GeSi<sub>11</sub> in P-4m2, No. 115 by GFN1-xTB (tight binding) (remark: without LO-TO splitting) => highest Γ-point phonon frequency 440 cm-1
TiNiGe in P-62m, No. 189 by MACE-MPA-0 (machine-learned potential) (remark: without LO-TO splitting) => highest Γ-point phonon frequency 290 cm-1